{"formula": "C₆H₅ClN₂", "sg": "P-1, #2", "case": "at 2 GPa", "xc": "HSE06+D3(BJ)", "calculated band gap [eV]": 3.60}
{"formula": "CrRuFeAl", "sg": "F-43m, #216", "xc": "PBEsol+SOC", "calculated band gap [eV]": 0.00}
{"formula": "Hf₂Al₂C", "sg": "R-3m, #166", "xc": "r2SCAN", "calculated band gap [eV]": 0.00}
{"formula": "In₂Al₄As₅Sb", "sg": "P3m1, #156", "case": "+0.5% biaxial strain in the (0001) plane", "xc": "r2SCAN0", "calculated band gap [eV]": 2.08}
{"formula": "Al₂Ga₂P₃As", "sg": "P3m1, #156", "xc": "LDA", "calculated band gap [eV]": 1.26}
{"formula": "Mn6FeInO2", "sg": "Fm-3m", "case": "-3.6% biaxial strain in the (001) plane, other dimensions held", "xc": "HSE06", "calculated band gap [eV]": 0.00}
{"formula": "SrPtGa", "sg": "P2₁3, #198", "xc": "LAK", "calculated band gap [eV]": 0.00}
{"formula": "K₂TaAlO₆", "sg": "Fm-3m, #225", "case": "-3% uniaxial strain along [001]", "xc": "HISS", "calculated band gap [eV]": 0.00}
{"formula": "MgHg3S2Se2", "sg": "R3m", "case": "-2% biaxial strain in the (0001) plane", "xc": "PBEsol", "calculated band gap [eV]": 0.00}
{"formula": "TaNb2Mo3", "sg": "I4/mmm", "xc": "PBEsol", "calculated band gap [eV]": 0.00}
{"formula": "PuRh₃", "sg": "Pm-3m, #221", "experiment": "band gap = 0 eV (AuCu3 type, metallic, no gap)", "xc": "HSE06", "calculated band gap [eV]": 0.00}
{"formula": "Nb₂CSe₂", "sg": "R-3m, #166", "case": "+1% biaxial strain in the (0001) plane", "xc": "LDA", "calculated band gap [eV]": 0.00}
{"formula": "Sr₂GeO₂Se₂", "sg": "C2/m, #12", "xc": "HSE06", "calculated band gap [eV]": 2.55}
{"formula": "KHCl2", "sg": "I4/mcm", "xc": "HSE06", "calculated band gap [eV]": 7.05}
{"formula": "Rb2NaFeBr6", "sg": "Immm", "case": "spins up-up-down", "xc": "LDA+U", "calculated band gap [eV]": 1.30}
{"formula": "AuAl3In2Se8", "sg": "P-4", "case": "on the lattice of AgAl3In2Se8", "xc": "mBJ", "calculated band gap [eV]": 1.16}